First-principles data

r2SCAN+rVV10 with HSE06 band edges run on Pm-3m RbGeI3(100) on Fd-3m Ge(100), fit 2 finished: valence offset (film less substrate) = 0.341 eV, conduction offset (film less substrate) = 0.0279 eV
r2SCAN+rVV10 with HSE06 band edges run on Pnma LaInO3(100) on Pnma CaZrO3(001) finished: valence offset (film less substrate) = 0.390 eV, conduction offset (film less substrate) = -0.893 eV
r2SCAN+rVV10 with HSE06 band edges run on PrSF(001)/CaO2(001) interface (remark: 4f levels left out) finished: valence offset (film less substrate) = 1.16 eV, conduction offset (film less substrate) = -1.87 eV
r2SCAN+rVV10 with HSE06 band edges run on CsICl2(01-12)/ZnSnP2(101) interface finished: valence offset (film less substrate) = -1.69 eV, conduction offset (film less substrate) = -0.200 eV